Computed values

perovskite GdScO3, [010] axis strained uniaxially by +0.8% by DFT (PBEsol) -> longest distance from Gd to its first shell of neighbours 2.881 Å, mean transverse strain -0.215 %